Simulation summary

Q: What does LAK + Boltzmann transport give for Al-terminated θ-CuAl2(001) roughened by 0.5 monolayer of its own atoms on random lattice sites (sample-averaged (N = 2), 144 Å² surface area per cell) (remark: the same calculation in r2SCAN missed its lab check on pure metals)?
A: The diffuseness 1 - p of electron scattering (share of drift momentum lost, 0 if specular) is 0.738 and the added resistivity times thickness per surface of a thick film is 14.92 μΩ cm nm.

Q: What does r2SCAN on r2SCAN+rVV10 geometries give for Y substituting for Hf paired with an O vacancy at the 180° domain wall on (010) in polar orthorhombic (Pca2₁) Hf0.5Zr0.5O2 (tetragonal pattern preserved, polar layers aligned, layered cation ordering along c, charge state +1, defect at (0, 0, 0) and (0.25, -0.25, 0.25) in the nonpolar parent cell, 3-fold coordinated O site, one defect per 53 Å² of wall area) (remark: not checked against measurements; uncorrected for its images' field, which can attract the wall)?
A: The size of its energy difference between the two domains is 0.063 eV.

Q: What does r2SCAN on r2SCAN+rVV10 geometries give for a surface Ru atom (bonded to O and 9 Ru, and to Cl of the adsorbate; 1.1 Å below the adsorbate-free surface's top heavy atom; one of 4 alike) beside reacted GeCl4 (split into Cl2Ge (on O and Ru) and 2 × Cl (on Ru)) on O(2×2)/Ru(0001) surface with hcp-site O at 1/4 ML coverage (θ = 0.99 nm⁻²) (remark: other products may be lower)?
A: The Bader charge of Ru (ground state) is 0.34 e, the Bader charge of Ru (with the core hole, counting its charge) is 0.02 e and the range of the initial-state Ru 3d5/2 shifts over the like atoms (highest less lowest) is 0.10 eV.

Task: estimate the BEEF-vdW on rescaled rev-vdW-DF2 geometries result for substitutional As at the Ni site 3.3 Å below the Ni/Si-terminated NiSi(010) surface (unit cell with b < a < c) (remark: the same calculation in rev-vdW-DF2 missed its lab check on pure metals).
Answer: substitution energy (As taken from gaseous AsH3 minus 3/2 H2, Ni returned to ferromagnetic solid Ni) 2.63 eV and segregation energy (from the like site 5.0 Å deep, negative if this site is favored) -0.12 eV

Q: What does scalar-relativistic r2SCAN give for a two-atom system of uncharged S and Ag in free space (Φ = V/VC, with VC the bare-nucleus Coulomb repulsion, lowest electronic state found) (remark: not checked against measurements)?
A: The screening function (0.6 Å apart) is 0.0440, the screening function (0.7 Å apart) is 0.0312, the screening function (0.8 Å apart) is 0.0214, the screening function (0.9 Å apart) is 0.0144, the screening function (1 Å apart) is 0.00978 and the screening function (1.1 Å apart) is 0.00671.

Q: What does r2SCAN ΔSCF on r2SCAN+rVV10 geometries give for an N atom (bonded to 2 C and Si; one of 3 alike) of intact adsorbed SiH(NMe2)3 on Ir(111)-(2×2)-O (θ = 1/4, fcc sites) (θ = 0.98 nm⁻²) (remark: its lab check passed, but had no case like this; at best metastable, as a reacted form is lower)?
A: The core-level N 1s binding energy (from the Fermi level, calibrated to one measured line) is 398.52 eV.

Q: What does ωB97M-V/SMD//B3LYP-D4 with 12 explicit outer waters give for the aqueous equilibrium [Co(NH3)2(H2O)4]²⁺ + NH3 ⇌ [Co(NH3)3(H2O)3]²⁺ + H2O (remark: this method missed its lab check; the method's mean absolute error on like measurements is 1.8 log units)?
A: The log10 of the binding constant at 25 °C is 2.6 and the standard Gibbs energy of reaction at 25 °C is -14.7 kJ/mol.

Q: What does PBEsol on HSE06 geometries give for S_Si-B_Si in silicon-I (charge 0, spin 1/2, about C3v symmetry, nucleus: S with 3 Si at 2.32 to 2.33 Å, part of the defect, 3.06 Å from the atom with the most spin) (remark: probably depends on the cell's size)?
A: The quadrupole coupling eQVzz/h of ³³S is 19.0 MHz and the net spin on the atom (in its Voronoi cell) is 0.030 electrons.

Q: What does HSE06 on r2SCAN geometries give for an O atom (bonded to 2 In, 1 Ga and 1 Zn at 1.93 to 2.24 Å) in amorphous InGaZnO4 (cooled at 3 K/ps) (defect-free, quenched sample 5) (remark: such values missed their lab check; a learned potential made the glass; the sign means little, as η is near 1)?
A: The quadrupole coupling C_Q of ¹⁷O is -2.05 MHz.

Task: estimate the transition-state theory on r2SCAN+rVV10 result for the etch step CF4(g) → CF3 (on 1 O) + F (on 1 Hf) (CF4 breaking its C-F bond) on bare m-HfO2(-111) surface (periodic surface cell, 1.31 nm² in area) (remark: not checked against measurements).
Answer: log10 of the rate of crossing the barrier in s⁻¹ (from the gas at 1 Torr, per free site, 25 °C) -24.9, log10 of the rate of crossing the barrier in s⁻¹ (from the gas at 1 Torr, per free site, 250 °C) -13.3, log10 of the rate of crossing the barrier in s⁻¹ (from the gas at 1 Torr, per free site, 600 °C) -6.9, log10 of the rate constant of crossing the barrier in s⁻¹ (from the adsorbed state, 25 °C) -21.0, log10 of the rate constant of crossing the barrier in s⁻¹ (from the adsorbed state, 250 °C) -6.7 and log10 of the rate constant of crossing the barrier in s⁻¹ (from the adsorbed state, 600 °C) 0.9

Task: estimate the r2SCAN result for a Ga atom (with a share of the trapped electrons; neighbours O at 1.86, 1.87 and 1.96 Å; nearest metal Zn at 2.47 Å; 4.33 Å from the defect) at an O vacancy holding one H (charge -1; as H on metal; the missing O was bonded to 2 In and 2 Zn; nearest metals Zn at 2.0 Å, In at 2.1 Å, In at 2.3 Å, Zn at 2.4 Å and Ga at 2.7 Å) in amorphous mixed oxide of indium, gallium and zinc in the atomic proportions 2:1:2 (remark: a learned potential made the glass; it may ionize in a larger cell; metals trap two of the electrons, and in HSE06 such forms are almost never as stable as charge +1).
Answer: gain of s electrons in the atom's sphere (relative to the same atom without the defect) 0.12

Task: estimate the r2SCAN on PBEsol geometries result for randomly placed Cl atoms on N sites in hafnium nitride in Fm-3m, No. 225 (c = 5.8/100 per lattice site, or 12% relative to N sites only).
Answer: rough share of the projected density of states at the Fermi level (on Hf) 84 %, rough share of the projected density of states at the Fermi level (on N) 15 % and rough share of the projected density of states at the Fermi level (on Cl) 1 %

Task: estimate the HSE06 on r2SCAN geometries result for a Zn atom (bonded to 5 O at 1.97 to 2.26 Å) in amorphous mixed oxide of indium, gallium and zinc in the atomic proportions 4:2:3 (quenched structure 4, no defects) (remark: such values missed their lab check; a learned potential made the glass).
Answer: quadrupole coupling C_Q of ⁶⁷Zn 14.0 MHz

Q: What does r2SCAN+rVV10 give for single Ta adatom on a free-standing pristine hexagonal SiO2 bilayer (relaxed adsorbed position, 84 atoms per periodic cell of the sheet)?
A: The highest filled level relative to the vacuum (on the atom's side) is -4.18 eV and the lowest empty level relative to the vacuum (on the atom's side) is -2.88 eV.

Q: What does ωB97M-V/C-PCM//B3LYP-D4 give for aqueous Si-H bond oxidation with AcOOH as the oxidant in the Si(GeH3)2(SiH3)-H cluster used to model SiGe (one-step oxidation pathway at c_etchant = 1 M, model with 3 additional explicit H₂O) (remark: this method missed its lab check; probably too high, as this functional overestimates saddles with a long O-O bond)?
A: The Gibbs energy of the transition state relative to the separated reactants (Si-O forms, H-O forms, Si-H breaks, O-O breaks and H transfer, 25 °C) is 157.2 kJ/mol.

Q: What does transition-state theory on r2SCAN+rVV10 give for the reaction O-[C4H12NSi]* + HfCp2Me2 → O-Hf(C5H5)2Me* + [C4H12NSi]Me (HfCp2Me2 = bis(cyclopentadienyl)dimethylhafnium) at a full inhibitor layer of bis(dimethylamino)dimethylsilane (bound by SiMe2(NMe2)2 + H* → SiC4H12N* + C2H7N; 2.1 per nm²) on amorphous SiO2 with 4.1 OH per nm² (1.45 nm² cell, gas at 10 Pa) (remark: not checked against measurements; a higher saddle may lie on the way; from a constrained structure, not a true saddle; one patch of a glass that a learned potential made; the slab has a lower form; with estimated vibrations)?
A: The log10 of the prefactor of the reaction from the adsorbed state in s⁻¹ (250 °C) is 11.4 and the log10 of the rate constant of the reaction from the adsorbed state in s⁻¹ (250 °C) is -15.8.

Task: estimate the LDA result for wurtzite Al0.75Sc0.25N doped with 8.33% B on the cation sites (0 GPa, one Al32Sc12B4N48 quasirandom supercell, lowest of the unconstrained ferroelectric switching paths found, 48 formula units) (remark: not checked against measurements).
Answer: switching barrier 40.3 meV per formula unit

Q: What does r2SCAN with HSE06 band edges give for the H_Se defect in zinc-blende ZnSe in F-43m, No. 216 (dopant-favourable growth limit, (Δμ_H, Δμ_Se) = (-0.71, -1.7) eV with respect to the elements) (remark: not checked against measurements)?
A: The formation energy with Fermi level at valence band top (charge +1) is 0.84 eV, the formation energy with Fermi level at valence band top (charge -1) is 4.72 eV, the formation energy with Fermi level at valence band top (charge -2) is 7.79 eV and the formation energy with Fermi level in mid gap is 2.05 eV.

Task: estimate the r2SCAN result for F_i-Ge_Zr in m-zirconia (charge-state-specific ground-state geometry) (remark: not checked against measurements).
Answer: transition level above valence band (-1/-3) 3.18 eV, pressure coefficient of the transition level's height above the valence band (-1/-3) 64 meV/GPa and pressure coefficient of the transition level's depth below the conduction band (-1/-3) -63 meV/GPa

Task: estimate the DD-PBE0 result for V_O in a-In-Ga-Zn-O (In:Ga:Zn = 5:1:3) (168-atom model no. 3, EF = E_CBM, chemical potential from ½O2) (remark: a learned potential made the glass; not checked against measurements).
Answer: lowest formation energy plus long-range migration barrier (charge +2) 3.67 eV

Q: What does B2GP-PLYP-D3(BJ)//ωB97X-D3(BJ) give for the gas-phase dissociative electron attachment e⁻ + GaMe(OiPr) → GaMe + OiPr⁻ (remark: not checked against measurements)?
A: The thermochemical threshold energy at 0 K is 0.69 eV.

Task: estimate the ωB97X-D3(BJ) result for the gas-phase reaction Zr(N(CH3)2)4 + SiH(NH2)3 → ZrH(N(CH3)2)3 + Si(NH2)3(N(CH3)2) (second reactant: a molecular model of a hydride on nitride; surface modeled: silicon nitride).
Answer: Zr-H distance (new bond in the first product) 1.90 Å, Zr-H Mayer bond order (new bond in the first product) 0.96, Hirshfeld charge on the Zr in the first product 0.57 e, Si-N distance (new bond in the second product) 1.72 Å, Si-N Mayer bond order (new bond in the second product) 1.11 and Hirshfeld charge on the Si in the second product 0.47 e

Task: estimate the optB88-vdW//rev-vdW-DF2 result for the reaction HCl* → Cl* + H* on Al-terminated Al3Ta(110) (remark: the same calculation in rev-vdW-DF2 missed its lab check).
Answer: activation barrier from the adsorbed reactant 0.18 eV and energy of the transition state relative to the gas-phase reactant -0.12 eV

Task: estimate the r2SCAN+rVV10 result for monolayer WSe2 on bilayer MoSe2 in the AbA BaB AbA stacking configuration (atomic planes listed from the bottom, A/B/C for anions, layers strained to share one in-plane unit cell) (remark: not checked against measurements).
Answer: lattice constant 3.303 Å, biaxial strain of the MoSe2 layer 0.01 %, biaxial strain of the WSe2 layer -0.02 %, interlayer binding energy (per interface) 22.09 meV/Å², electrostatic potential step (vacuum above minus below) 35.2 mV and out-of-plane 2D polarization (positive upward) 0.312 pC/m